Simulation summary

substitutional S at the Ni site of the Σ5 (310)[001] symmetric tilt grain boundary in CsCl-type NiAl (substituting on the most open Ni site, one solute atom per 0.78 nm²) was studied in DFT-r2SCAN (remark: not checked against measurements; the solute relaxes over 1 Å off that site), where its segregation energy relative to a substitutional site in bulk NiAl (negative = favorable segregation) equals -1.78 eV.